Calculated properties

formula; system; functional; remark; initial-state O 1s binding-energy shift (relative to its element's mean in the defect-free film) [eV]; initial-state O 1s binding-energy shift (relative to the same atom without the defect) [eV]
amorphous gallium-zinc oxide (1:5 Ga:Zn); "O atom (bonded to 4 Zn; 2.42 Å from the defect) at an O vacancy holding one H (charge -1; as H on metal; the missing O was bonded to 1 Ga and 3 Zn; nearest metals Ga at 1.7 Å, Zn at 1.8 Å, Zn at 2.3 Å, Zn at 2.6 Å and Zn at 3.1 Å)"; r2SCAN meta-GGA; "not checked against measurements; a learned potential made the glass; it may ionize in a larger cell; metals trap two of the electrons, and in HSE06 such forms are almost never as stable as charge +1; without the cell's charged background, about 0.2 eV higher per unit of positive charge; with the core hole its sign may differ"; -0.40; 0.04
amorphous gallium-zinc oxide (2:1 Ga:Zn); "O atom (bonded to 2 Ga and 1 Zn; 2.75 Å from the defect) at interstitial H (charge -1; as H on metal; nearest metals Ga at 1.7 Å, Zn at 1.8 Å, Ga at 2.2 Å, Zn at 3.0 Å and Ga at 3.1 Å)"; r2SCAN meta-GGA; "not checked against measurements; a learned potential made the glass; usually not the lowest form at this charge; without the cell's charged background, about 0.2 eV higher per unit of positive charge; with the core hole its sign may differ"; -1.21; -0.17